Computed values

Calculations on Ni4CoTi3Si4 (Pm) with LDA yield a N(E) within ~0.4 eV of EF of 0.741 states/eV per atom.
Calculations on a neutral Hf vacancy (next to 6 N) in Hf2TiCN2 (P3m1) (24-atom cell) with r²SCAN yield a N(E) within ~0.4 eV of EF of 0.185 states/eV per atom.
Calculations on Zn substituting for Al (site 3 of 4) in AlAg (P3m1) (25% Zn-doped) with GGA-PBEsol yield a N(E) within ~0.4 eV of EF of 0.317 states/eV per atom.
Calculations on Br substituting for S (next to 3 Zr) in PtZrS2Se2 (P3m1) (site fraction 1/8) with LDA yield a N(E) within ~0.4 eV of EF of 0.212 states/eV per atom.
With vdW-DF-cx, we obtain for a neutral Hf vacancy in HfTi3N4 (R-3m) (32-atom cell) a N(E) within ~0.4 eV of EF of 0.365 states/eV per atom.
Calculations on O substituting for N (site 2 of 3) in TiZrHfN3 (C2) (site fraction 1/15) with GGA-PBEsol yield a N(E) within ~0.4 eV of EF of 0.381 states/eV per atom.
Calculations on a neutral native Bi interstitial in pyrite-type platinum dibismuthide (24-atom host supercell) with RPBE yield a N(E) within ~0.4 eV of EF of 0.415 states/eV per atom.
With GGA-PBEsol, we obtain for cuprostibite (dicopper antimonide) a N(E) within ~0.4 eV of EF of 0.281 states/eV per atom.